DFT results

- HfZrC (Pmn21), Ta substituting for Hf, 1 in 8: DFT (LDA) electronic density of states near the Fermi level (within about 0.4 eV) 0.623 states/eV per atom
- Zr2AlC MAX phase (#194): DFT-PBEsol electronic density of states near the Fermi level (within about 0.4 eV) 0.405 states/eV per atom
- cubic nickel cobalt sulphide (NiCo2S4) (#227), substitutional phosphorus on the sulfur site, 6.25% P: DFT-PBEsol electronic density of states near the Fermi level (within about 0.4 eV) 0.538 states/eV per atom
- rhombohedral TiTa6 (#148): DFT-PBEsol electronic density of states near the Fermi level (within about 0.4 eV) 1.395 states/eV per atom
- δ-niobium dihydride, neutral hydrogen vacancy, 48-atom cell: WC electronic density of states near the Fermi level (within about 0.4 eV) 0.350 states/eV per atom
- trigonal TaSi4C5 (#156), neutral silicon vacancy (site 1 of 4), 40-atom cell: DFT-PBEsol electronic density of states near the Fermi level (within about 0.4 eV) 0.247 states/eV per atom
- orthorhombic Nb2WMoS8 (#25): DFT (LDA) electronic density of states near the Fermi level (within about 0.4 eV) 0.381 states/eV per atom
- NiCu2Zn (P4/mmm), neutral Cu vacancy, under -1.6% of biaxial strain in the (001) plane, 32-atom cell: DFT-PBEsol electronic density of states near the Fermi level (within about 0.4 eV) 0.306 states/eV per atom
- orthorhombic Ti4CN3 (#47), neutral carbon-on-nitrogen antisite (site 1 of 2), 32-atom cell: DFT-PBE electronic density of states near the Fermi level (within about 0.4 eV) 0.349 states/eV per atom
- AlB2-type manganese diboride (#191), neutral manganese vacancy, 24-atom cell: DFT-PBE electronic density of states near the Fermi level (within about 0.4 eV) 0.312 states/eV per atom, spin polarization near the Fermi level 18.12 %, net magnetic moment of the simulation cell (spin only) 3.718 μ_B, maximum site-projected spin moment 2.407 μ_B
- orthorhombic HfZrH4 (#74): DFT-PBE electronic density of states near the Fermi level (within about 0.4 eV) 0.233 states/eV per atom
- cubic YAu4Ag (#216), substitutional indium on the gold site, 1 in 16: DFT-PBEsol electronic density of states near the Fermi level (within about 0.4 eV) 0.451 states/eV per atom
- monoclinic Ti2AgAl5 (#3), substitutional tungsten on the titanium site (site 2 of 2), 12.5% W: DFT-PBEsol electronic density of states near the Fermi level (within about 0.4 eV) 0.656 states/eV per atom
- trigonal LaNiZn (#157): AM05 electronic density of states near the Fermi level (within about 0.4 eV) 0.683 states/eV per atom
- TaMoS3Te (P3m1), neutral Ta interstitial, 24-atom cell: DFT (LDA) (remark: doubtful) electronic density of states near the Fermi level (within about 0.4 eV) 0.275 states/eV per atom
- tetragonal RuPt (#123), substitutional palladium on the platinum site, under -1.6% of biaxial strain in the (001) plane, 6.25% Pd: DFT-PBEsol electronic density of states near the Fermi level (within about 0.4 eV) 1.299 states/eV per atom
- trigonal TaSn2Se6 (#164), substitutional bismuth on the tin site, 1 in 8: PBE+D3(BJ) electronic density of states near the Fermi level (within about 0.4 eV) 0.322 states/eV per atom
- trigonal Pt5S7Se3 (#156), substitutional iron on the platinum site (site 1 of 5), 20% Fe: DFT (LDA) (remark: doubtful: the cell isn't fully relaxed) electronic density of states near the Fermi level (within about 0.4 eV) 0.369 states/eV per atom, net magnetic moment of the simulation cell (spin only) 0.000 μ_B, maximum site-projected spin moment 0.000 μ_B
- cubic VCr (#221): BLYP electronic density of states near the Fermi level (within about 0.4 eV) 0.984 states/eV per atom
- orthorhombic dilithium cuprate (Li2CuO2) (#71), neutral oxygen vacancy, 25-atom cell: DFT-PBEsol (remark: doubtful) electronic density of states near the Fermi level (within about 0.4 eV) 0.304 states/eV per atom
- cubic Zr4CN3 (#221), neutral nitrogen vacancy, 32-atom cell: DFT-PBEsol electronic density of states near the Fermi level (within about 0.4 eV) 0.301 states/eV per atom
- trigonal zirconium(IV) telluride (ZrTe2) (#164), under -0.75% of biaxial strain in the (0001) plane: DFT (LDA) electronic density of states near the Fermi level (within about 0.4 eV) 0.360 states/eV per atom
- orthorhombic HfTiV2O8 (#35), neutral vanadium vacancy (site 2 of 2), 24-atom cell: DFT-PBEsol electronic density of states near the Fermi level (within about 0.4 eV) 0.146 states/eV per atom, spin polarization near the Fermi level -26.18 %, maximum site-projected spin moment 0.295 μ_B
- Hf2ZrC3 (P-3m1), neutral C interstitial, 24-atom cell: DFT-PBE electronic density of states near the Fermi level (within about 0.4 eV) 0.172 states/eV per atom
- AlRe3 (Fm-3m): DFT-PBE electronic density of states near the Fermi level (within about 0.4 eV) 0.692 states/eV per atom
- trigonal TaWSSe3 (#156), neutral tantalum vacancy, 24-atom cell: optB88-vdW electronic density of states near the Fermi level (within about 0.4 eV) 0.308 states/eV per atom
- NbW2MoSe8 (Pmm2): DFT-PBE electronic density of states near the Fermi level (within about 0.4 eV) 0.255 states/eV per atom
- InAl2N2P (P3m1): DFT-r2SCAN electronic density of states near the Fermi level (within about 0.4 eV) 0.056 states/eV per atom
- rhombohedral CdZnO2 (#166), substitutional chlorine on the oxygen site, 25% Cl: r²SCAN+SOC electronic density of states near the Fermi level (within about 0.4 eV) 0.075 states/eV per atom
- δ-TiCu: DFT-PBEsol electronic density of states near the Fermi level (within about 0.4 eV) 1.153 states/eV per atom
- rhombohedral Sn3Si2 (#166): LAK electronic density of states near the Fermi level (within about 0.4 eV) 0.037 states/eV per atom
- cubic zirconium(IV) carbide: rSCAN electronic density of states near the Fermi level (within about 0.4 eV) 0.137 states/eV per atom